Calculated properties

| Formula | Case | Method | Remark | ΔH_298K for the reaction [eV] |
|---|---|---|---|---|
| reaction 1/2 [Cu(Me-amd)]2(g) + 7/6 [AlI3]2(g) + 7/2 H2(g) → CuAl2(s) + 1/3 AlH2(Me-amd)(g) + 2/3 CH3CHNCH3(g) + 2/3 HCN(g) + 7 HI(g) | Me-amd: N,N'-dimethylacetamidinate | ωB97M-V with measured sublimation enthalpies and rev-vdW-DF2's formation energy of the solid | this method missed its lab check | 7.59 |
| reaction Ru(dmpd)2(g) + 1/2 CH3OH(g) → Ru(s) + 2 Hdmpd(g) + 1/2 CO(g) | Hdmpd: 2,4-dimethyl-1,3-pentadiene, dmpd: 2,4-dimethylpentadienyl | ωB97M(2) with measured sublimation enthalpies | the same calculation in ωB97M-V missed its lab check | -0.11 |
| the reaction Ti(CH3CH(CH3)O)4(g) + 2 SiHCl3(g) → TiSi2(s) + 4 CH3C(CH3)O(g) + 6 HCl(g) | - | ωB97M-V with measured sublimation enthalpies and rev-vdW-DF2's formation energy of the solid | this method missed its lab check | 8.90 |
| reaction 5 MoH2Cp2(g) + 6 SiH3Cl(g) → Mo5Si3(s) + 10 CpH(g) + 3 SiCl2(g) + 9 H2(g) | - | CCSD(T) with measured sublimation enthalpies and rev-vdW-DF2's formation energy of the solid | - | 0.23 |